DFT results

## Cu substituting for Al at the asymmetric 31° grain boundary (-5 -3 4)/(-3 2 1) in θ-CuAl2, lowest arrangement found, 3.63 antisite atoms per nm²
r2SCAN + Landauer transport results
remark: this method missed its lab check on pure metals' clean boundaries
area-normalized resistance: 1.12 fΩ m²
R̄ (incident from (-5 -3 4) grain): 52.3 %
R̄ (incident from (-3 2 1) grain): 50.8 %
Landauer G/A: 0.4590 ×10¹⁵ S/m²

## interstitial O near the interface of amorphous Al2O3 on amorphous InGa3Zn2O8, 0.9 Å into the amorphous InGa3Zn2O8 from interface 2, bonded to 1 Al + 1 In + 1 O at charge +2, bonded to 1 Ga + 1 In + 1 Zn at charge -2
HSE06 results
remark: one site in one model; a metastable level; includes a wider rearrangement of the stack; the defect moves or rebonds away from this site; not converged with the cell's size; its depth differs with its charge; this method missed its lab check
-1/-2 CTL referenced to the VBM of amorphous InGa₃Zn₂O₈: 1.12 eV
trap level (-1/-2) below E_C of a-InGa₃Zn₂O₈: 1.74 eV
-1/-2 CTL referenced to the VBM of amorphous Al₂O₃: 0.74 eV
trap level (-1/-2) below E_C of a-Al₂O₃: 4.70 eV

## the reaction CH2CHCHCH2* + O* → CH2CHCHCH* + OH* on Ru(10-11)
harmonic transition-state theory on optB88-vdW//rev-vdW-DF2 results
remark: the same calculation in rev-vdW-DF2 missed its lab check on barriers
log10(k_f/s⁻¹) at 200 °C, per site at unit coverages: 0.4
log10(k_f/s⁻¹) at 300 °C, per site at unit coverages: 2.7
log10(k_f/s⁻¹) at 400 °C, per site at unit coverages: 4.3
log10(k_rev/s⁻¹) at 300 °C, per site at unit coverages: 4.7

## Co(0001) (clean surface), reaction MoO2Cl2 → MoOCl2* + O* at a full inhibitor layer of acetylacetone (enol) (bound by Hacac → C5H7O2* + ½ H2; 2.7 per nm²), 1.47 nm² cell, gas at 10 Pa
transition-state theory on rev-vdW-DF2//r2SCAN+rVV10 results
remark: not checked against measurements; from a constrained structure, not a true saddle; the inhibitors move aside, over an unknown barrier; the top may be a constrained point on the way into the layer; with estimated vibrations
log10 k_r (reverse reaction, k_r in s⁻¹) at 400 °C: 6.0